{"compound": "amorphous InGaZnO4 of low density (4.75 g/cm³)", "system": "Ga atom (bonded to 4 O; 3.76 Å from the defect) at an O vacancy holding one H (charge -1; as H on metal; the missing O was bonded to 2 In and 1 Ga; nearest metals Ga at 1.7 Å, In at 1.9 Å, Ga at 3.3 Å, Zn at 3.6 Å and In at 3.7 Å)", "method": "r2SCAN meta-GGA", "remark": "not checked against measurements; a learned potential made the glass; it may ionize in a larger cell; metals trap two of the electrons, and in HSE06 such forms are almost never as stable as charge +1; without the cell's charged background, about 0.2 eV higher per unit of positive charge; with the core hole its sign may differ", "initial-state Ga 1s binding-energy shift (relative to its element's mean in the defect-free film) [eV]": -0.14, "initial-state Ga 1s binding-energy shift (relative to the same atom without the defect) [eV]": -0.18}